We ran r²SCAN+rVV10 on glassy hafnium silicon oxide (Si/(Hf+Si) = 0.17) (remark: a learned potential made the glass) and found that its harmonic vibrational heat capacity per unit mass at 500 K is 0.353 J/g·K and its harmonic vibrational heat capacity per unit mass at 600 K is 0.367 J/g·K.